Calculated properties

Q: What does DFT-LDA give for a sheet of MoTe2?
A: The cell parameter a is 3.455 Å and the vertical height h between the lowest and highest atoms is 3.583 Å.

Q: What does SevenNet-l3i5 (machine-learned potential) give for an aluminum-on-nickel substitution (next to 3 Au, 1 Cu, 6 Ni and 4 Sn) in Ni4AuCuSn2 [No. 166] (substitution level 1/16)?
A: The substitutional energy is 0.22 eV.

Task: estimate the DFT (PBEsol) result for the (1 0 1) surface plane of CsMn2P2 [No. 139] (thickness t = 10.9 Å).
Answer: workfunction 3.84 eV

Task: estimate the PET-OMat-S (machine-learned potential) result for a tin-on-aluminum substitution (site 1 of 4) in Al4HfZrC5 [No. 8] (substitution level 1/12).
Answer: substitutional energy 2.13 eV